{"formula": "the reaction SiCl2I2* → SiClI2* + Cl* on Si-terminated hexagonal MoSi2(10-11)", "xc": "rev-vdW-DF2", "remark": "not checked against measurements; the surface itself rearranges", "energy change of the surface reaction, each species adsorbed on its own [eV]": -1.18}
{"formula": "H-terminated Si₀.₅Ge₀.₅(100)-(2×1) (one H per dimer atom)", "case": "reaction Ge-H* + GeH4 → Ge-GeH3* + H2, 1.22 nm² cell", "xc": "HSE06-D3(BJ)//r2SCAN+rVV10", "remark": "not checked against measurements; one random arrangement of the alloy", "reaction energy to the adsorbed products, relative to the separated reactants [eV]": -0.53, "overall energy change of reaction from isolated reactants to isolated products [eV]": -0.50, "E_des of the gaseous product [eV]": 0.03}
{"formula": "reaction SiCl* + H* → HCl* + Si* on Si-terminated C49-TiSi2(021) (axes a < c < b)", "xc": "rev-vdW-DF2", "remark": "not checked against measurements", "energy change of the surface reaction, each species adsorbed on its own [eV]": 1.49}
{"formula": "hydroxylated (101) surface of α-cristobalite SiO₂, 4.9 OH nm⁻², all single silanols", "case": "reaction O-Hf(NEtMe)3* + O → O-HfO(NEtMe)2* + NEtMe (ligand's substitution by a radical; following O-H* + Hf(NEtMe)4 → O-Hf(NEtMe)3* + HNEtMe; the grafted Hf is bonded to one O and one OH of the surface), 1.63 nm² cell", "xc": "rev-vdW-DF2//r2SCAN+rVV10", "remark": "not checked against measurements", "reaction energy after desorption of the gaseous product, relative to the separated reactants [eV]": -2.79, "reaction energy at the most stable site found, from separated reactants to separated products [eV]": -2.78}